Calculated properties

- cyclo[CH2CH2CH2CH2CH2CH2CHCH]* → cyclo[CH2CH2CH2CHCH2CH2CHCH]* + H* on θ-CuAl2(001) with Al termination: rev-vdW-DF2 (remark: not checked against measurements) ΔE_rxn (species adsorbed separately) 0.52 eV
- the reaction RhCl3* + AlI2* → AlClI2* + RhCl2* on Al/Rh-terminated RhAl(110): r2SCAN+rVV10//rev-vdW-DF2 (remark: this method puts whole depositions too far uphill; a pose with a barely broken bond is lower) ΔE_rxn (species adsorbed separately) -0.86 eV
- pristine W(110), reaction SiMe2Cl2 → SiC2H6* + Cl* + Cl* (SiMe2Cl2 = dichlorodimethylsilane), supercell area of 1.13 nm²: RPBE//r2SCAN+rVV10 (remark: not checked against measurements) E(adsorbed products) − E(separated reactants), with the surface annealed -1.60 eV
- dissociation of adsorbed CH2CHO into adsorbed CH2CO and H on Ru(0001): rev-vdW-DF2 (remark: not checked against measurements) ΔE_rxn (species adsorbed separately) -0.29 eV
- native oxide of molybdenum, modeled as amorphous MoO3 with 4.1 OH per nm², reaction [C2H3O2]* + HfCl4 → Cl* + [C2H3O2]HfCl3* at a full inhibitor layer of acetic acid (bound by AcOH + OH* → C2H3O2* + H2O; 4.1 per nm²), less one molecule per cell,, supercell area of 1.46 nm²: ωB97M-V//r2SCAN+rVV10 (remark: not checked against measurements; a structure isn't fully relaxed; one patch of a glass that a learned potential made; other bonds change too; the reference layer relaxed to a lower form) reaction energy to the adsorbed products, relative to the separated reactants -1.27 eV
- amorphous SiC:H with a hydrogen content of 42 at.% (simulation cell Si40C44H60), reaction Si-CH3 + H2O → Si-OH + CH4 of one molecule with one Si-CH3 bond, at one 1.88 Å bond picked for a low transition state, with the attacked Si bonded to 2 C and 2 Si, and the leaving C to 3 H and 1 Si at angles of 108°, 109° and 114° to the bond: r2SCAN on r2SCAN+rVV10 geometries (remark: the same calculation in r2SCAN+rVV10 missed its lab check on reaction energies; the glass is a bond-switching model) reaction energy (relative to the gas-phase molecule and pristine glass, by-product in the gas phase, negative if exothermic) -1.37 eV
- borophosphosilicate glass with a 3:2:14 molar ratio of boron to phosphorus to silicon (model composition Si28B6P4O75), reaction Si-O + HF → Si-F + H-O of one molecule with one Si-O bond, average of 3 typical bonds: r2SCAN on r2SCAN+rVV10 geometries (remark: the same calculation in r2SCAN+rVV10 missed its lab check on reaction energies; the glass is a bond-switching model) energy of the product minus that of the free molecule plus the empty glass 0.08 eV
- Cl-covered Si(001)-2×1, strained by −3.0% in its plane, reaction Ge (second layer) + Si (top layer) → Ge (top layer) + Si (second layer) (direct exchange between the top two layers; the two bonded atoms swap places directly, with no adatom or vacancy to help), 2.22 nm² cell: r2SCAN+rVV10 (remark: not checked against measurements) reaction energy ΔE 0.35 eV
- *Al(CH3)2 + *TaBr5 → *Al(CH3)2Br + *TaBr4 on Al-terminated Al3Ta(110): RPBE//rev-vdW-DF2 (remark: this method puts whole depositions too far uphill) ΔE_rxn (species adsorbed separately) -1.42 eV
- Al–Me-amd bond scission in Al(Me-amd)(C2H5)* to Al(C2H5)* + Me-amd* on the Al/Ir-terminated IrAl(110) slab, Me-amd: N,N'-dimethylacetamidinate: rev-vdW-DF2 (remark: this method puts whole depositions too far uphill) ΔE_rxn (species adsorbed separately) -0.02 eV
- splitting of SiCl3OH* into SiCl3* and OH* on the Mo3Si(110) surface with silicon as the outermost layer: rev-vdW-DF2 (remark: not checked against measurements) ΔE_rxn (species adsorbed separately) -0.66 eV
- surface reaction C2H5_ads → CH3_ads + CH2_ads on C54 TiSi2(111), Si termination: RPBE//rev-vdW-DF2 (remark: not checked against measurements) ΔE_rxn (species adsorbed separately) 0.46 eV
- Si(100)-(2×1), with one H on each dimer atom, reaction Si-H* + Ru(cymene)(chd) → Si-Ru(chd)(cymene·H)* (Ru(cymene)(chd) = (1,3-cyclohexadiene)(p-cymene)ruthenium), 1.18 nm² cell: r2SCAN+rVV10 (remark: not checked against measurements; the product is barely a minimum) reaction energy to the adsorbed products, relative to the separated reactants 0.32 eV
- surface reaction CHC(ads) + O(ads) → C2(ads) + OH(ads) on Mo(321): rev-vdW-DF2 (remark: not checked against measurements) ΔE_rxn (species adsorbed separately) 0.57 eV
- the reaction Ta(NH2)(Cp)* → Ta(Cp)* + NH2* on N-terminated ε-TaN(10-11): r2SCAN+rVV10//rev-vdW-DF2 (remark: this method puts whole depositions too far uphill) ΔE_rxn (species adsorbed separately) -0.43 eV
- a-SiBCN containing 8 at.% H (Si28B24N54C8H10 cell), reaction B-C + NH3 → B-NH2 + H-C of one molecule with one B-C bond, single typical site: bond length 1.62 Å, B under attack with 2 N and 1 C neighbors, departing C with 3 B and 1 Si neighbors at 104°, 113° and 133° to the bond: r2SCAN on r2SCAN+rVV10 geometries (remark: the same calculation in r2SCAN+rVV10 missed its lab check on reaction energies; the glass is a bond-switching model; this glass's gap and easiest reactions may be those of defects) energy of the product minus that of the free molecule plus the empty glass -0.34 eV